Crystal  Symmetry  System  Functional  Remark  Result
TiTaC2  #123  -  LDA  -  computed energy band gap 0.0 eV
8H-carborundum  -  +1.6% biaxial strain in the (10-10) plane  EDIP (force field)  -  total energy per atom referenced to zero strain 7.940 meV atom⁻¹; avg. in-plane stress (+ = tension) 7.511 GPa
SnPtS4  #10  -2.25% biaxial strain in the (001) plane, other dimensions held  MACE-MPA-0+D3(BJ) (machine-learned potential)  without LO-TO splitting  ω_max(Γ) 336 cm^-1
HfWCoSi2  I-4m2  -  PET-OMat-S (machine-learned potential)  -  lowest ω_opt(Γ) (< 0 if imaginary) 73.93 cm^-1
BST 50/50 (BaSrTi2O6)  #107  -  PBEsol  -  cell volume per atom 12 Å3/atom
SrCaAlTaO6  #216  -  PET-OMat-S (machine-learned potential)  -  polycrystalline longitudinal elastic wave velocity vl 7.116 km/s; transverse elastic wave velocity in the polycrystal 4.066 km/s; elastic-constant Debye temperature TD 589.5 K
TaCo2  #227  -  PBE  -  magnetic moment per atom 0.1 μ_B/atom
GaAlAs2  #31  -  HSE06@PBE  -  computed Eg (direct) 1.643 eV
Ir3Pt  #65  -  PBE  -  cell volume per atom 15 Å3/atom
PbZnSeTe  #156  -  PET-OMat-S (machine-learned potential)  without LO-TO splitting  ω_max(Γ) 175 cm^-1
Ga3AlN4  #156  -  PBEsol+D3  -  cell volume per atom 11 Å3/atom
MgZnAs2O7  #12  C2 order with 67% unlike pairs  PBEsol  -  formation enthalpy -1.6 eV/atom